{"compound": "monoclinic TaRePb2Si2", "space_group": "C2/m", "method": "GGA-PBEsol", "cell volume per atom [A^3/atom]": 17.7}
{"compound": "tetragonal Sr2TiPbO6", "space_group": "P4/mmm", "system": "at 7.5 GPa", "method": "r2SCAN+rVV10", "calculated VBM–CBM gap [eV]": 2.11}
{"compound": "rhombohedral ScTaPd2Si2", "space_group": "R3m", "method": "GGA-PBE", "electron effective mass [m₀]": 1.01}
{"compound": "tetragonal MoSiC2", "space_group": "P-4m2", "method": "RPBE", "lowest zone-center optical phonon frequency (negative if imaginary) [cm-1]": 204.2}
{"compound": "monoclinic W3Nb2", "space_group": "C2/m", "system": "lattice fixed to that of W3Mo2", "method": "GGA-PBEsol", "average nearest-neighbor distance ⟨dNN⟩ [Å]": 2.712, "mean bond length between the Nb site and its 8 nearest neighbours [Å]": 2.726}
{"compound": "NbTi3O8", "space_group": "Pmm2", "system": "+2.25% shear strain between [010] and [100]", "method": "GGA-PBEsol", "energy relative to the unstrained structure [meV/atom]": 0.583, "τ_shear [GPa]": 0.475}
{"compound": "tetragonal GeWO5", "space_group": "I4mm", "system": "at 20 GPa", "method": "GGA-PBE", "cell volume per atom [A^3/atom]": 14.3}
{"compound": "tetragonal La3BiAl2O9", "space_group": "P4/mmm", "method": "MACE-MPA-0 (machine-learned potential)", "remark": "without LO-TO splitting", "ω_max(Γ) [cm-1]": 802}